Computed values

SnSe, doped with 10^20.1 cm⁻³ K, grown at 700 °C with anion share 1 and 10^−2.5 bar of hydrogen, annealed at 275 °C / VASP (PBEsol with hybrid band edges) / log₁₀ of the free-hole density n_h in cm⁻³ 20.12 / decimal logarithm of the compensation charge density in cm⁻³ 16.88
Pb2Li4CsCl13 (space group P-1, No. 2) / r²SCAN+rVV10 / mass density 3.55 g/cc / decomposition energy ΔE_d (compound minus competing phases) 42 meV atom⁻¹ / atomization energy per atom 3.07 eV atom⁻¹
Ir(111) (ε = +1.5%, T = 400 °C) / our DFT code (PBE) / ε_d − E_F -2.33 eV / lowest second-layer exchange energy 0.00 eV / C–O stretching wavenumber of CO adsorbed at a top site 2045 1/cm / fractional coverage of CO 0.28 ML
PtY2Lu (space group Pnma, No. 62) / DFT-r2SCAN / mass density 8.32 g/cc / decomposition energy ΔE_d (compound minus competing phases) 35 meV atom⁻¹ / atomization energy per atom 5.31 eV atom⁻¹ / DOS(E_F) 1.00 per eV per atom
fourfold-coordinated vacancy adjacent to Ti and Mg in HfO2 at Δμ(O) = −3 eV / our DFT code (r²SCAN, Freysoldt) / first-electron thermal trap depth below the CBM 1.41 eV / relaxation energy for the first trapped electron 0.957 eV / U (correlation energy) 0.698 eV
DyLaSi (space group Pnma, No. 62) / DFT-r2SCAN / mass density 6.55 g/cc / decomposition energy ΔE_d (compound minus competing phases) -5 meV atom⁻¹ / DOS(E_F) 0.41 per eV per atom
Tl in Cu at 425 °C and +0.7 GPa / DFT-PBEsol (remark: positive pressure is hydrostatic tension) / solute-vacancy binding energy E_b 0.402 eV / migration barrier for solute–vacancy exchange 0.292 eV
HfTeO4 (space group P21/c, No. 14) / r²SCAN+D4 / atomic volume 12.5 Å³/atom
GdBrCl2 (space group Cm, No. 8) / r²SCAN+rVV10 / atomic volume 32.7 Å³/atom
ZrAg2Br6 (space group R-3, No. 148) / r²SCAN+rVV10 / formation enthalpy -1.07 eV atom⁻¹
BaLiNa2H5 (space group I4/mcm, No. 140) / DFT-r2SCAN / net magnetic moment μ 0.00 Bohr magnetons per atom
Pd3Sr(100) surface (space group Pm-3m, No. 221) / DFT-PBE / work function φ 2.57 eV